First-principles data

We ran r2SCAN+rVV10 on SrAg3Sb2 (space group C2/m, monoclinic) and found that its formation energy is -0.40 eV/atom.

When SrLa5Sn3 (space group P63/mcm, hexagonal) is calculated with r²SCAN, the formation energy is -0.72 eV/atom.